## NbCo₃ in Pm3̄m, on the lattice of NbRu3
LDA (VWN) results
near-Fermi-level density of states (DOS, window half-width ≈ 0.2 eV): 1.081 states/eV per atom
mean Fermi velocity ⟨vF⟩: 2.074 10⁵ m/s
spin polarisation of the electronic states near the Fermi level: -77.26 %
maximum atom-resolved spin moment: 0.769 μ_B

## cubic Na3SbSe4 in I-43m, +1.2% biaxial strain in the (001) plane
PBE+D3(BJ) results
computed direct band gap: 0.859 eV